DFT results

amorphous InGaZnO₄ bearing 6.9 OH groups per square nanometer, Si atom (bonded to 4 Cl, and to 2 O of the surface) of intact adsorbed SiCl4, at a coverage of 0.86/nm² by r²SCAN ΔSCF on r²SCAN+rVV10 geometries (remark: its lab check passed, but had no case like this; one small patch, and a learned potential made the glass; the surface is metastable, as it has a lower form; at best metastable, as a reacted form is lower) => E_B(Si 2p3/2) (adsorbate-free surface E_vac = 0, calibrated to one experimental line) 108.29 eV
GaN(10-10), with one OH on each top Ga and one H on each top N, etch step *Ga + *OH + HF(g) → *Ga-F + H2O(g) (HF turning OH into H2O), 0.99 nm² cell by r²SCAN+rVV10 => zero-point energy correction to the barrier relative to the adsorbed reactant -0.02 eV, ZPE correction to the transition-state energy relative to the separated reactants 0.08 eV, change in zero-point energy upon adsorption, before reaction 0.1 eV, ΔZPE of reaction (isolated reactants to isolated products) 0.00 eV
O vacancy near the SiO₂/Si₀.₇₅Ge₀.₂₅(001) interface, Si₀.₇₅Ge₀.₂₅ coherently strained to Si, d = 0.7 Å from interface 2 into a-SiO₂, local coordination 2 × Si by HSE06 (remark: one site in one model) => total spin magnetic moment (q = 0) 0.00 μB, shortest Si···Si separation across the vacancy, charge state 0 2.59 Å
amorphous In-Ga-Zn oxide (In:Ga:Zn = 4:1:1), O atom (bonded to 2 In and 2 Zn at 1.92 to 2.40 Å), defect-free, quenched sample 2 by LAK on r²SCAN geometries (remark: such values missed their lab check; a learned potential made the glass) => ¹⁷O NMR quadrupolar coupling parameter C_Q 2.96 MHz
second activated complex formed as HF breaks the Si–N bond of Si(OH)₃–NHSi(OH)₃ (a cluster mimicking silicon nitride) in aqueous medium, 3 further explicit waters, etchant at 1 mol/L, associative path; at this point: Si-N breaks by ωB97M-V/SMD//B3LYP-D4 => Wiberg bond index (WBI) for the Si-N bond to the departing group 0.20, IAO partial charge of the central Si 1.94 e, leaving-nitrogen IAO charge -1.01 e
gas-phase reaction MoCl4(OiPr) → MoCl4 + OiPr by a collision-limit estimate on CCSD(T)//PBE0-D3(BJ) (remark: not checked against measurements) => log10 of an upper bound on the high-pressure rate constant in s⁻¹ at 200 °C -8.8, log10 of an upper bound on the high-pressure rate constant in s⁻¹ at 300 °C -4.0, log10 of an upper bound on the high-pressure rate constant in s⁻¹ at 400 °C -0.6
gas-phase reaction ZnH(OMe) → ZnH2 + HCHO by ωB97M(2)//PBE0-D3(BJ) (remark: not checked against measurements) => enthalpy of activation at 298 K (one step) 156.3 kJ mol⁻¹
sapphire (Al₂O₃), point defect Sn(Al), direction-averaged, q = +1, n_def = 1e20 cm⁻³, carrier-phonon scattering not included by HSE06 (partly with r²SCAN force constants) + T-matrix and Boltzmann transport (remark: the same calculation in r2SCAN missed its lab check on dopants that give free carriers; the defect's scattering is probably a little low) => lattice thermal conductivity at room temperature with defect scattering from force-constant changes only 34.8 W m-1 K-1
polar orthorhombic (Pca21) ZrO2 with Sr on 3.12% of the cation sites and compensating vacancies on 1.56% of the O sites, (001) film at +3% biaxial strain, one quasi-random Zr31SrO63 cell, lowest unconstrained path found for polarization reversal in 32 formula units by LDA (remark: not checked against measurements; the path passes a structure below both polar states; its saddle is one of uniform reversal) => ferroelectric switching barrier 15.2 meV per formula unit
gaseous SnClI, name: chloroiodotin by ωB97M-V//ωB97X-D3(BJ) => I 5p AO contribution to the ionized MO (vertical ionization) 54 %, Sn 5s AO contribution to the ionized MO (vertical ionization) 17 %, Sn 5p AO contribution to the ionized MO (vertical ionization) 15 %, Cl 3p AO contribution to the ionized MO (vertical ionization) 12 %, rms radius of the hole orbital for vertical ionization 2.3 Å
Ag (Fm3̄m), B substituting for Ag in an off-center position by PBEsol + defect scattering theory => specific residual resistivity (dilute limit) 5.97 μΩ cm per at.%
the reaction CH2NH* → CHNH* + H* on Ni(111) by rev-vdW-DF2 => d(C–H) at the transition state for the bond being cleaved 1.58 Å, transition-state imaginary-mode wavenumber with immobile slab atoms, sign dropped 847 cm-1, net Bader charge of the adsorbate at the transition state -0.45 e, ΔE_ZPE‡ for the forward reaction -0.11 eV